DFT results

r2SCAN+rVV10//rev-vdW-DF2 gives acac* + NH3* → Hacac* + NH2* on Ru(0001) (Hacac: acetylacetone (enol), acac: acetylacetonate) (remark: the same calculation in rev-vdW-DF2 missed its lab check; a lower minimum lies just before the saddle) a barrier height from the separately adsorbed reactants of 1.08 eV.